DFT results

Calculations on Ba2O3Zn (Immm, No. 71) (+2% strain along [100], no Poisson relaxation) with DFT-PBEsol yield a hole mass (harmonic mean over directions) of 1.460 m_e, an energy relative to the unstrained cell of 2.163 meV/atom and a uniaxial stress, positive in tension of 2.270 GPa.
With rVV10, we obtain for C5H10CdN4O4S2 (P2_12_12_1, No. 19) (under 6 GPa) (remark: doubtful) a hole mass (harmonic mean over directions) of 3.381 m_e.
Calculations on AlCdPTe (R3m, No. 160) with DFT (LDA) yield a hole mass (harmonic mean over directions) of 0.163 m_e.
Calculations on Al5Sb3Se3 (Pmm2, No. 25) (uniaxial strain ε = +0.8% along [010]) with r2SCAN+D4 yield a hole mass (harmonic mean over directions) of 0.286 m_e.
Calculations on SnPt3S8 (C2/m) (+2.4% biaxial strain in the (100) plane, other dimensions held) with r2SCAN+rVV10 (remark: doubtful) yield a hole mass (harmonic mean over directions) of 1.496 m_e.
With r2SCAN+D4, we obtain for C14H8Te2 (P2_1/c, No. 14) a hole mass (harmonic mean over directions) of 2.038 m_e.
With TM, we obtain for CS14 (R-3m) (at 2 GPa) a hole mass (harmonic mean over directions) of 2.590 m_e.
With DFT-PBEsol, we obtain for Ba2CuLiP2 (P-6m2, No. 187) (remark: doubtful: the gap is so narrow that the bands may be inverted) a hole mass (harmonic mean over directions) of 0.198 m_e.
With rev-vdW-DF2, we obtain for BrCl2IMn2 (R3m, No. 160) (uniaxial strain ε = +1% along [0001]) a hole mass (harmonic mean over directions) of 0.662 m_e, a largest spin moment on one atom of 4.430 μB, an energy relative to the unstrained cell of 0.064 meV/atom and a uniaxial stress, positive in tension of 0.211 GPa.
With r2SCAN+D3(BJ)-ATM, we obtain for C16H6S6 (C2/c, No. 15) (under 3 GPa) a hole mass (harmonic mean over directions) of 0.965 m_e.
With r2SCAN+D3(BJ), we obtain for Br4Si (I-43m, No. 217) (under 0.5 GPa) a hole mass (harmonic mean over directions) of 1.386 m_e.
With TASK, we obtain for NiO4Sr3 (Pm-3m, No. 221) (remark: not the ground state) a hole mass (harmonic mean over directions) of 1.023 m_e and a largest spin moment on one atom of 1.709 μB.
With rev-vdW-DF2, we obtain for Sc2CF2 (R-3m) (+0.75% shear strain between [11-20] and [0001]) (remark: doubtful) a hole mass (harmonic mean over directions) of 1.069 m_e.
With TM, we obtain for BiS2Tl (R3m, No. 160) a hole mass (harmonic mean over directions) of 0.256 m_e.
Calculations on ordered CaS0.8Se0.2 (C2/m, No. 12) with DFT-PBEsol yield a hole mass (harmonic mean over directions) of 0.492 m_e.
With vdW-DF-cx, we obtain for AsGa3In2P4 (Cm, No. 8) (under 4 GPa) a hole mass (harmonic mean over directions) of 0.186 m_e.
Calculations on CuAgMgSiSe2Te2 (C2) with DFT (r2SCAN) (remark: doubtful) yield a hole mass (harmonic mean over directions) of 0.344 m_e.
Calculations on O5PbSr4 (I4/mmm, No. 139) with LAK yield a hole mass (harmonic mean over directions) of 0.330 m_e.
Calculations on C15H7Cl2N4O2 (P2_1/c, No. 14) (under 2 GPa) with r2SCAN+D4 yield a hole mass (harmonic mean over directions) of 0.837 m_e.
With DFT (r2SCAN), we obtain for AgLa2N2O (C2/m, No. 12) a hole mass (harmonic mean over directions) of 0.576 m_e.
Calculations on Mg2O6Sn3Zn (Pm, No. 6) with r2SCAN+rVV10 (remark: doubtful) yield a hole mass (harmonic mean over directions) of 2.405 m_e.
With TASK, we obtain for tetragonal perovskite O3SrZr (under 3 GPa) (remark: doubtful) a hole mass (harmonic mean over directions) of 2.763 m_e.
Calculations on Cd4SnTe5 (R3m, No. 160) with DFT-PBEsol yield a hole mass (harmonic mean over directions) of 0.587 m_e.
Calculations on As3SeS2Cl3 (P1) (P1 order with 53% unlike pairs) with rVV10 (remark: doubtful) yield a hole mass (harmonic mean over directions) of 1.054 m_e.
Calculations on CsHgN3O6 (R3, No. 146) ((0001)-plane biaxial strain: -1.5%) with hybrid DFT (HSE06) (remark: doubtful) yield a hole mass (harmonic mean over directions) of 1.229 m_e.
With r2SCAN+D3(BJ)-ATM, we obtain for C16H16N2S4 (P-1) (remark: doubtful) a hole mass (harmonic mean over directions) of 7.168 m_e.
Calculations on Al2Se3 (Pna2_1, No. 33) (uniaxial strain ε = -0.8% along [100]) with DFT (r2SCAN) yield a hole mass (harmonic mean over directions) of 0.404 m_e, an energy relative to the unstrained cell of 0.441 meV/atom and a uniaxial stress, positive in tension of -0.734 GPa.
With PBEsol+D3, we obtain for CO2 (P4_2/mnm, No. 136) (under 1 GPa) (remark: doubtful) a hole mass (harmonic mean over directions) of 2.722 m_e.
With DFT-PBEsol, we obtain for As5B6Sb (Pm, No. 6) (-3% equibiaxial strain in (100), other strain components zero) a hole mass (harmonic mean over directions) of 0.239 m_e, an energy relative to the unstrained cell of 30.46 meV/atom and a mean in-plane stress, positive in tension of -12.05 GPa.
Calculations on C4H10NO5Re (Pca21) (at 1.5 GPa) with rVV10 (remark: doubtful) yield a hole mass (harmonic mean over directions) of 5.696 m_e.
Calculations on MgS (P6_3mc, No. 186) with DFT (LDA) yield a hole mass (harmonic mean over directions) of 0.720 m_e.
With WC, we obtain for AgLiPb2S3 (Cm, No. 8) (fixed NaLiPb2S3 cell) a hole mass (harmonic mean over directions) of 0.976 m_e.